## cubic Fr2KTlCl6 (Fm-3m)
r2SCAN+rVV10 results
francium electric field gradient (Vzz): 0.00 ×10²¹ V/m²
potassium electric field gradient (Vzz): 0.00 ×10²¹ V/m²
thallium electric field gradient (Vzz): 0.00 ×10²¹ V/m²
chlorine electric field gradient (Vzz): 12.2 ×10²¹ V/m²
quadrupole asymmetry parameter for chlorine: 0.00
magnitude of CQ(Cl): 24.1 MHz

## Be(NH3)2F2 (P21/c)
r2SCAN+rVV10 results
compression modulus: 26 GPa